Formula & Symmetry & System & Method & Result & measured \\
\hline
BaZrN2 & #129 & - & r²SCAN & volumetric mass density 5.83 g/cc; signed distance to the hull of all other phases (positive above) -136 meV/atom; cohesive energy 5.86 eV atom⁻¹ & - \\
AlMoO5 & #15 & - & r²SCAN+U & volumetric mass density 3.57 g/cc; signed distance to the hull of all other phases (positive above) 186 meV/atom & - \\
Na6Mg(SO4)4 & P1 & - & r²SCAN+rVV10 & volumetric mass density 2.75 g/cc; cohesive energy 4.47 eV atom⁻¹ & Na6Mg(SO4)4 (vanthoffite, P21/c): density 2.694 g/cm³ (specific gravity) \\
Sn7O8 & #216 & - & r²SCAN & volumetric mass density 4.96 g/cc; signed distance to the hull of all other phases (positive above) 104 meV/atom; cohesive energy 4.39 eV atom⁻¹ & - \\
NdBO3 & #62 & - & r²SCAN & volumetric mass density 5.74 g/cc; signed distance to the hull of all other phases (positive above) -82 meV/atom & - \\
Ti16O31 & Imm2 & - & r²SCAN & volumetric mass density 3.84 g/cc; signed distance to the hull of all other phases (positive above) 30 meV/atom; cohesive energy 6.75 eV atom⁻¹; DOS at E_F 0.11 per eV per atom & - \\
CaPbAlTaO6 & #146 & - & r²SCAN & volumetric mass density 7.86 g/cc; signed distance to the hull of all other phases (positive above) 46 meV/atom; cohesive energy 6.22 eV atom⁻¹ & - \\
LaPdNH2 & P4/mmm & - & r²SCAN & volumetric mass density 7.46 g/cc; signed distance to the hull of all other phases (positive above) 100 meV/atom; cohesive energy 4.17 eV atom⁻¹; DOS at E_F 0.18 per eV per atom & - \\
NaCl-type MgTe & - & no spin & r²SCAN+rVV10 & volumetric mass density 4.85 g/cc; cohesive energy 3.15 eV atom⁻¹ & MgTe (phase not stated): cohesive energy 2.86 eV per atom (heats of formation); MgTe (wurtzite, P63mc): density 3.85 g/cm³ \\
Ge10Si3O26 & #136 & - & r²SCAN & volumetric mass density 5.83 g/cc; cohesive energy 5.30 eV atom⁻¹ & - \\
Zr2TiSe2 & #139 & - & r²SCAN+rVV10 & volumetric mass density 6.21 g/cc; cohesive energy 5.65 eV atom⁻¹; DOS at E_F 0.488 per eV per atom & - \\
NaAg3Ge2O6 & C2/m & - & r²SCAN & volumetric mass density 6.71 g/cc; signed distance to the hull of all other phases (positive above) -23 meV/atom; cohesive energy 4.14 eV atom⁻¹ & - \\